HfZrTi2N4O2 [P1] by DFT-PBE -> formation energy per atom -1.96 eV/atom
Al3BN4 [P-43m] by PBEsol+D3(BJ) (remark: doubtful: it includes the strain energy of another functional's geometry) -> formation energy per atom -1.31 eV/atom
Mn₂V₂O₇ [C2/m] by DFT-PBE (remark: doubtful: it includes the strain energy of another functional's geometry) -> formation energy per atom -2.08 eV/atom
IrBr₃ [C2/m] by SevenNet-0+D3(BJ) (machine-learned potential) -> formation energy per atom -0.52 eV/atom; vs experiment: formation enthalpy -177.8 kJ/mol, or -0.4607 eV/atom (298.15 K)
Na₃S₂O [P3] by DFT-PBEsol -> formation energy per atom -0.98 eV/atom
HfGeSi₄N₈ [Pm] by DFT-PBE (remark: doubtful: it includes the strain energy of another functional's geometry) -> formation energy per atom -0.98 eV/atom
gamma-InSe, 2D form, 1-layer-thick film by SevenNet-l3i5 (machine-learned potential) (remark: doubtful: it includes the strain energy of another functional's geometry) -> formation energy per atom -0.53 eV/atom
CsKSiF₆ [F4̄3m] by SevenNet-l3i5 (machine-learned potential) -> formation energy per atom -3.18 eV/atom
LaCu₃Pt₂ [P6/mmm] by PET-OMat-S (machine-learned potential) -> formation energy per atom -0.54 eV/atom
AgCuNiSn [F4̄3m] by DFT-r2SCAN -> formation energy per atom 0.05 eV/atom
ScIn₂GaO₆ [R3] by DFT-r2SCAN -> formation energy per atom -2.38 eV/atom
PdTa₂S₅Se [Cm], 2D form, 1-layer-thick film by PBE+D3(BJ) -> formation energy per atom -0.82 eV/atom
ordered PbS₀.₅Se₀.₅ [Pmn2₁] by DFT-r2SCAN (remark: doubtful: it includes the strain energy of another functional's geometry) -> formation energy per atom -0.66 eV/atom
3R-MoS2 [R3m] by PET-OMat-S+D3(BJ) (machine-learned potential) -> formation energy per atom -1.01 eV/atom; vs experiment: MoS2 (P63/mmc): formation enthalpy -65.8 kcal/mol (298 K, crystalline, fluorine bomb calorimetry)
PbSnTe₂ [P4/mmm] by RPBE (remark: doubtful: it includes the strain energy of another functional's geometry) -> formation energy per atom -0.33 eV/atom
SiGe₅ [I4̄m2] by DFT (LDA) -> formation energy per atom 0.01 eV/atom
WTeS [C2/m], 2D form, 1-layer-thick film by SevenNet-l3i5 (machine-learned potential) (remark: doubtful: it includes the strain energy of another functional's geometry) -> formation energy per atom -0.42 eV/atom
Mg₃O₂Se [P3̄m1] by DFT-PBE -> formation energy per atom -1.92 eV/atom
MnCoB₄ [Pmm2] by DFT-PBEsol -> formation energy per atom -0.30 eV/atom
ordered Cd₀.₆Hg₀.₄Te [R3m] by WC (remark: doubtful: it includes the strain energy of another functional's geometry) -> formation energy per atom -0.25 eV/atom
ordered Rb₀.₂₅Na₀.₇₅ [Fm3̄m] by DFT-PBEsol -> formation energy per atom 0.05 eV/atom
Cd₂Zn₄S₃Se₃ [Cm] by DFT-r2SCAN -> formation energy per atom -0.85 eV/atom
ordered Ge₁.₅Si₁.₅N₄ [Pm] by PBE+D2 (remark: doubtful: it includes the strain energy of another functional's geometry) -> formation energy per atom -0.65 eV/atom
B1 ZrN by optB86b-vdW (remark: doubtful: it includes the strain energy of another functional's geometry) -> formation energy per atom -1.99 eV/atom; vs experiment: formation enthalpy -355.6 kJ/mol, or -1.843 eV/atom
ZrFePdSi₂ [I4̄m2] by PET-OMat-S (machine-learned potential) -> formation energy per atom -0.68 eV/atom
cooperite (PtS) by DFT-PBEsol -> formation energy per atom -0.46 eV/atom; vs experiment: formation enthalpy -81.6 kJ/mol (cooperite)
ordered Hf₀.₂₅Zr₀.₇₅ [P6₃/mmc] by DFT-PBE -> formation energy per atom 0.00 eV/atom
elpasolite Cs₂AgBiBr₆ by rSCAN (remark: doubtful: it includes the strain energy of another functional's geometry) -> formation energy per atom -1.39 eV/atom
IrPtCo₂Ni₄Si₈ [Cm] by MACE-MPA-0 (machine-learned potential) -> formation energy per atom -0.56 eV/atom
Sr₂HfZrO₆ [P4/mcc] by MACE-MPA-0 (machine-learned potential) -> formation energy per atom -3.47 eV/atom
Ag₂CuSn [P2₁/m] by optB86b-vdW (remark: doubtful: it includes the strain energy of another functional's geometry) -> formation energy per atom 0.01 eV/atom
In₄AsP₂Sb [P4̄2m] by PET-MAD-S 1.6 (machine-learned potential) -> formation energy per atom -0.30 eV/atom